r²SCAN + SOC predicts that TlVO2(SO4)·3H2O (P21) has a VB spin splitting of 0.00 meV and a conduction-band spin splitting Δ_c of 0.00 meV.
r²SCAN + SOC predicts that La2CoAlO6 (R-3) has a VB spin splitting of 0.00 meV, a linear-in-k valence-band spin-splitting parameter of 0.00 eV Å, a conduction-band spin splitting Δ_c of 0.00 meV and a spin-splitting coefficient α_CB of 0.00 eV Å.
r²SCAN + SOC predicts that ScWN3 (R3c) has a VB spin splitting of 35 meV and a conduction-band spin splitting Δ_c of 180 meV.
r²SCAN + SOC predicts that CsAs (P-62m) has a VB spin splitting of 0.00 meV and a conduction-band spin splitting Δ_c of 2 meV.
r²SCAN + SOC gives Bi2CoAlO6 (R3) a VB spin splitting of 21 meV, a conduction-band spin splitting Δ_c of 3 meV and a spin-splitting coefficient α_CB of 0.16 eV Å.
r²SCAN + SOC gives BiCuP2Se6 (P-31c) a VB spin splitting of 0.00 meV, a linear-in-k valence-band spin-splitting parameter of 0.00 eV Å, a conduction-band spin splitting Δ_c of 0.00 meV and a spin-splitting coefficient α_CB of 0.00 eV Å.
r²SCAN + SOC predicts that SnS (I4/m) has a VB spin splitting of 0.00 meV, a linear-in-k valence-band spin-splitting parameter of 0.00 eV Å, a conduction-band spin splitting Δ_c of 0.00 meV and a spin-splitting coefficient α_CB of 0.00 eV Å.
r²SCAN + SOC gives InAl3Te4 (P63mc) a VB spin splitting of 11 meV, a linear-in-k valence-band spin-splitting parameter of 0.24 eV Å, a conduction-band spin splitting Δ_c of 5 meV and a spin-splitting coefficient α_CB of 0.40 eV Å.
r²SCAN + SOC predicts that LiPbBrF2 (Cmcm) has a VB spin splitting of 0.00 meV, a linear-in-k valence-band spin-splitting parameter of 0.00 eV Å, a conduction-band spin splitting Δ_c of 0.00 meV and a spin-splitting coefficient α_CB of 0.00 eV Å.
r²SCAN + SOC gives C17H17ClN2O3 (P-1) a VB spin splitting of 0.00 meV, a linear-in-k valence-band spin-splitting parameter of 0.00 eV Å, a conduction-band spin splitting Δ_c of 0.00 meV and a spin-splitting coefficient α_CB of 0.00 eV Å.
r²SCAN + SOC predicts that KGaH3BP2O10 (C2/c) has a VB spin splitting of 0.00 meV, a linear-in-k valence-band spin-splitting parameter of 0.00 eV Å, a conduction-band spin splitting Δ_c of 0.00 meV and a spin-splitting coefficient α_CB of 0.00 eV Å.
r²SCAN + SOC predicts that RbBrCl3 (P1) has a VB spin splitting of 4 meV, a conduction-band spin splitting Δ_c of 13 meV and a spin-splitting coefficient α_CB of 0.08 eV Å.
r²SCAN + SOC gives GeO2 (Pna21) a VB spin splitting of 0.00 meV and a conduction-band spin splitting Δ_c of 0.00 meV.
r²SCAN + SOC predicts that Rb2CaSi4O10 (P-1) has a VB spin splitting of 0.00 meV, a linear-in-k valence-band spin-splitting parameter of 0.00 eV Å, a conduction-band spin splitting Δ_c of 0.00 meV and a spin-splitting coefficient α_CB of 0.00 eV Å.
r²SCAN + SOC gives CaMoO4 (I41/amd) a VB spin splitting of 0.00 meV, a linear-in-k valence-band spin-splitting parameter of 0.00 eV Å, a conduction-band spin splitting Δ_c of 0.00 meV and a spin-splitting coefficient α_CB of 0.00 eV Å.
r²SCAN + SOC predicts that C20H14O10Zn (P-1) has a VB spin splitting of 0.00 meV, a linear-in-k valence-band spin-splitting parameter of 0.00 eV Å, a conduction-band spin splitting Δ_c of 0.00 meV and a spin-splitting coefficient α_CB of 0.00 eV Å.